We ran r²SCAN on Zn at the (11-22)[1-100] symmetric tilt grain boundary in hcp Ru (substituting for Ru, 1.06 solute atoms per nm²) and found that its d_min(Zn-Ru) is 2.63 Å, its QTAIM (Bader) atomic charge of the Zn solute is 0.32 e and its normal expansion relative to the clean grain boundary is 0.00 Å.